Computed values

[r2SCAN] YCu2As2 in P-3m1, (11-20) surface, 4.0 Å film: density of states within about 0.2 eV of the Fermi energy = 0.598 states/eV per atom
[LDA] SnSi6C in P1, neutral Si-on-C antisite, 32-atom cell, from the pure elements (remark: doubtful: it includes the strain energy of another functional's geometry): ΔEf = -1.42 eV
[PET-MAD-S 1.6 (machine-learned potential)] ScZr3In3 in P63/m: heat of formation = -0.30 eV per atom
[PBEsol] tetragonal Ba2F2BrI in P4mm, neutral Ba vacancy (site 1 of 2), 24 atoms/cell: net spin magnetization integrated over the cell = 2 Bohr magnetons, largest local spin magnetic moment μ_spin = 0.949 Bohr magnetons
[LDA] monoclinic Sb2S3 in P21/m, isolated sheet, 1-layer-thick film: hole eff. mass (directional harmonic avg.) = 0.169 m₀
[LDA] Mo2GaC MAX phase in P63/mmc (remark: doubtful: it includes the strain energy of another functional's geometry): heat of formation = -0.16 eV per atom
[rev-vdW-DF2] BiSbSTe2 in P1: a = 4.240 Å, b-axis length = 7.346 Å, c = 10.11 Å
[HSE12s] cubic ZrCo2Al in Fm-3m, (1 1 0) face, 10.6 Å thick (remark: doubtful: it includes the strain energy of another functional's geometry): surface formation energy = 2.12 J/m²
[r2SCAN] Pd3Ag5 in Cmmm, neutral Pd vacancy (next to 10 Ag and 2 Pd), 32-atom cell: average outward breathing displacement of the defect's nearest neighbours = -0.023 Å, displacement d_max of the most displaced host atom = 0.051 Å
[HSE06] orthorhombic BaCu2HfSe4 in I222, (0 1 0) face, 11.5 Å thick: average nearest-neighbor distance = 2.485 Å, slab thickness between the outermost nuclei = 10.91 Å, shortest interatomic distance = 2.305 Å
[HSE06] tetragonal GdOCl in P4/nmm, (1 0 0) face, 7.8 Å thick: magnetization M = 2.33 Bohr magnetons per atom
[EAM (force field)] tetragonal FeCoPt4Ni4 in P4mm (remark: doubtful: it relaxed to a cell whose proportions differ from the given one's by over 8%; without LO-TO splitting): highest phonon wavenumber at q = 0 (without LO–TO splitting) = 310 cm-1